Computed values

HSE06 gives P substituting for Se in YAgOSe (R-3m) (1 in 8) (remark: doubtful) a calculated widest gap near the Fermi level of 1.075 eV, a net spin moment of the cell of 0.000 μB and a largest spin moment on one atom of 0.000 μB.